Calculated properties

formula & symmetry & functional & optical absorption edge at 1 μm⁻¹ (direct transitions only) [eV] & calculated optical absorption onset relative to Eg [eV] & optical absorption edge at 10 μm⁻¹ (direct transitions only) [eV] & direct-transition absorption coefficient α(589 nm) [per μm] & limiting efficiency of a 0.5-micrometre-thick solar cell based on the direct absorption spectrum [%] \\
\hline
(C12H14N2)Cl2 & P-1 & r2SCAN+rVV10 shifted to the HSE06 gap & 3.34 & 0.05 & 3.54 & 0.00 & 2.0 \\
RbK2H3 & P-3m1 & r2SCAN shifted to the HSE06 gap & 4.23 & 0.00 & 4.36 & 0.00 & 0.0 \\
La2CdPdO6 & P21/c & r2SCAN shifted to the HSE06 gap & 3.25 & 0.30 & 3.59 & 0.00 & 2.8 \\
Ba2(CN2)ICl & Cm & r2SCAN+rVV10 shifted to the HSE06 gap & 5.38 & 0.30 & 5.46 & 0.00 & 0.0 \\